Calculated properties

r2SCAN + dilute-defect thermodynamics predicts that Pt₂Si in No. 139 (Si-rich by 0.2 at.%) (remark: this method missed its lab check on diffusion in compounds) has a Q_eff for basal-plane diffusion via Pt vacancies at 300 °C, E_f + Em of 1.52 eV, a total effective activation energy for diffusion perpendicular to the c axis by vacancy pairs (divacancies) at 300 °C, formation plus migration of 4.25 eV, an Ea,eff(Pt_i, basal, 300 °C), formation + migration of 4.79 eV and an Ea,eff(Si_i, basal, 300 °C), formation + migration of 2.44 eV.